Calculated properties

Task: estimate the PBEsol on r2SCAN+rVV10 geometries result for an isolated slab with 6 metal-atom layers built from bulk P42/nmc HfO2 in the (101) orientation (indexed to lattice parameters 3.6, 3.6 and 5.2 Å, clean slab, each 45 Å² surface cell containing 1 O vacancy and 1 Ba on second-cation-layer Hf sites) (remark: not checked against measurements; the doped film is only metastable).
Answer: solution energy (taking up rock-salt BaO and giving off monoclinic HfO2) -0.081 eV per Ba and change in vacuum-level discontinuity on dopant incorporation (surface near the dopants minus remote surface) -0.54 eV